Compound & System & Theory & Remark & Result \\
\hline
underdense amorphous InGaZnO4 of density 5.24 g/cm³ & O atom (bonded to 2 In and 2 Zn; 3.04 Å from the defect) at an O vacancy holding two H (charge 0; as two H on metals; the missing O was bonded to 2 Ga and 1 Zn; nearest metals Ga at 1.7 Å, Ga at 1.9 Å, Zn at 3.4 Å, In at 3.9 Å and Ga at 4.1 Å) & LAK on r²SCAN geometries & such values missed their lab check; a learned potential made the glass & quadrupole coupling C_Q of ¹⁷O 3.45 MHz \\
amorphous In-Zn oxide (In:Zn = 1:1) & O atom (bonded to 2 In and 2 Zn; to 1 In and 2 Zn without the defect; 3.90 Å from the defect) at an O vacancy holding two H (charge 0; as two H on metals; the missing O was bonded to 4 In; nearest metals In at 2.1 Å, In at 2.1 Å, In at 2.3 Å, In at 2.5 Å and In at 3.5 Å) & HSE06 on r²SCAN geometries & such values missed their lab check; a learned potential made the glass; includes a lasting rearrangement of the glass & quadrupole coupling C_Q of ¹⁷O 2.71 MHz \\
amorphous mixed oxide of indium, gallium and zinc in the atomic proportions 1:2:1 & O atom (bonded to 1 In, 2 Ga and 1 Zn; 3.87 Å from the defect) at an O vacancy (charge +2; the missing O was bonded to 1 In, 1 Ga and 1 Zn; nearest metals Zn at 2.1 Å, Ga at 2.7 Å, In at 2.9 Å, Zn at 3.4 Å and Ga at 3.5 Å) & r²SCAN & such values missed their lab check; a learned potential made the glass; includes a lasting rearrangement of the glass & quadrupole coupling C_Q of ¹⁷O 4.71 MHz; field-gradient asymmetry η 0.39 \\
am-Ga2O3 & O atom (bonded to 3 Ga at 1.82 to 1.95 Å), pristine structure from quench run 3 & HSE06 on r²SCAN geometries & such values missed their lab check; a learned potential made the glass & quadrupole coupling C_Q of ¹⁷O 3.48 MHz \\
amorphous mixed oxide of indium, gallium and zinc in the atomic proportions 4:2:3 & O atom (bonded to 1 In, 1 Ga and 2 Zn; 3.80 Å from the defect) at interstitial H (charge +1; as a hydroxyl; nearest metals Zn at 2.3 Å, Zn at 2.6 Å, Zn at 2.7 Å, In at 2.8 Å and In at 2.8 Å) & HSE06 on r²SCAN geometries & such values missed their lab check; a learned potential made the glass & quadrupole coupling C_Q of ¹⁷O -1.75 MHz \\
amorphous In2O3 & O atom (bonded to 4 In at 2.13 to 2.35 Å) (the higher in coupling of 2 such), defect-free, quenched sample 1 & r²SCAN & such values missed their lab check; a learned potential made the glass; the sign means little, as η is near 1 & quadrupole coupling C_Q of ¹⁷O 2.93 MHz; field-gradient asymmetry η 0.93 \\
amorphous indium-gallium oxide (1:1 In:Ga) & O atom (bonded to 3 In and 1 Ga; to 2 In and 1 Ga without the defect; 3.55 Å from the defect) at interstitial H (charge +1; as a hydroxyl; nearest metals In at 2.7 Å, Ga at 2.7 Å, In at 2.7 Å, Ga at 2.8 Å and In at 2.9 Å) & LAK on r²SCAN geometries & such values missed their lab check; a learned potential made the glass; includes a lasting rearrangement of the glass & quadrupole coupling C_Q of ¹⁷O -2.16 MHz \\
amorphous Ga-Zn oxide (Ga:Zn = 1:2) & O atom (bonded to 3 Ga; 3.26 Å from the defect) at interstitial H (charge +1; as a hydroxyl; nearest metals Zn at 2.5 Å, Zn at 2.5 Å, Zn at 2.7 Å, Zn at 2.9 Å and Zn at 3.2 Å) & LAK on r²SCAN geometries & such values missed their lab check; a learned potential made the glass; includes a lasting rearrangement of the glass & quadrupole coupling C_Q of ¹⁷O 4.78 MHz \\